* dissociation of adsorbed H2 into 2 H adatoms on Rh(211) at a Cp coverage of 2.2 nm⁻², simulation cell of 1.78 nm² in the surface plane: harmonic transition-state theory on r2SCAN+rVV10//rev-vdW-DF2 (remark: the same calculation in rev-vdW-DF2 missed its lab check on clean surfaces' barriers; the layer rearranges into a higher form than its reference, and a lower one may exist; it may split as it lands; the slab's lower magnetic state isn't used) log10 of the forward rate constant in s⁻¹ (200 °C) 13.0, log10 of the forward rate constant in s⁻¹ (300 °C) 13.1, log10 of the forward rate constant in s⁻¹ (400 °C) 13.1